{"compound": "amorphous InGaZnO4", "system": "Ga atom (bonded to 5 O at 1.86 to 1.96 Å), sample 6, generated by quenching, no defect introduced", "method": "LAK on r2SCAN geometries", "remark": "such values missed their lab check; a learned potential made the glass", "C_Q(⁷¹Ga) [MHz]": 11.2}
{"compound": "amorphous Ga2O3", "system": "Ga atom (bonded to 5 O; 2.96 Å from the defect) at an O vacancy holding one H (charge +1; as H on metal; the missing O was bonded to 3 Ga; nearest metals Ga at 1.8 Å, Ga at 1.9 Å, Ga at 2.4 Å, Ga at 3.3 Å and Ga at 3.6 Å)", "method": "HSE06 on r2SCAN geometries", "remark": "such values missed their lab check; a learned potential made the glass", "C_Q(⁷¹Ga) [MHz]": 13.7}
{"compound": "amorphous oxide of In and Ga in the atomic ratio 1:2", "system": "Ga atom (bonded to 4 O at 1.80 to 1.86 Å), sample 2, generated by quenching, no defect introduced", "method": "LAK on r2SCAN geometries", "remark": "such values missed their lab check; a learned potential made the glass", "C_Q(⁷¹Ga) [MHz]": 17.7}
{"compound": "amorphous 1:3:2 indium-gallium-zinc oxide", "system": "Ga atom (bonded to 4 O; 3.71 Å from the defect) at an O vacancy holding two H (charge +2; as one H on metal and a hydroxyl; the missing O was bonded to 2 In and 1 Ga; nearest metals Ga at 1.9 Å, In at 2.1 Å, In at 2.2 Å, Ga at 3.2 Å and Ga at 3.2 Å)", "method": "r2SCAN", "remark": "such values missed their lab check; a learned potential made the glass", "C_Q(⁷¹Ga) [MHz]": 15.6, "asymmetry parameter η of the electric field gradient tensor": 0.75}
{"compound": "amorphous oxide of In and Ga in the atomic ratio 3:1", "system": "Ga atom (with a share of the trapped electrons; neighbours O at 1.85, 1.89 and 1.90 Å; nearest metal In at 2.50 Å; 2.46 Å from the defect) at interstitial H (charge -1; as a hydroxyl; nearest metals Ga at 2.5 Å, Ga at 2.5 Å, In at 2.5 Å, In at 2.6 Å and In at 2.7 Å)", "method": "HSE06 on r2SCAN geometries", "remark": "such values missed their lab check; a learned potential made the glass; metals trap two of the electrons, and in HSE06 such forms are almost never as stable as charge +1", "C_Q(⁷¹Ga) [MHz]": -21.1, "asymmetry parameter η of the electric field gradient tensor": 0.78}
{"compound": "amorphous 2:2:1 indium-gallium-zinc oxide", "system": "Ga atom (bonded to 4 O; 3.94 Å from the defect) at interstitial H (charge -1; as a hydroxyl; nearest metals Zn at 2.5 Å, In at 2.6 Å, In at 2.6 Å, Zn at 2.9 Å and Ga at 3.0 Å)", "method": "r2SCAN", "remark": "such values missed their lab check; a learned potential made the glass; metals trap two of the electrons, and in HSE06 such forms are almost never as stable as charge +1; includes a lasting rearrangement of the glass", "C_Q(⁷¹Ga) [MHz]": -17.8, "asymmetry parameter η of the electric field gradient tensor": 0.41}
{"compound": "amorphous 5:1:3 indium-gallium-zinc oxide", "system": "Ga atom (bonded to 5 O; 3.91 Å from the defect) at an O vacancy holding one H (charge +1; as H on metal; the missing O was bonded to 3 In and 1 Zn; nearest metals In at 1.9 Å, In at 2.5 Å, In at 2.5 Å, Zn at 2.6 Å and In at 3.3 Å)", "method": "LAK on r2SCAN geometries", "remark": "such values missed their lab check; a learned potential made the glass; includes a lasting rearrangement of the glass", "C_Q(⁷¹Ga) [MHz]": -15.4}